First-principles data

Formula; Symmetry; Theory; one-dimensional root-mean-square displacement of antimony at 298 K from dispersion-corrected r2SCAN [Å]
ZnSnSbAs; Cc; r²SCAN+rVV10, harmonic; 0.1049
rhombohedral GaAlSbAs; R3m, rhombohedral; r²SCAN+rVV10, harmonic; 0.0967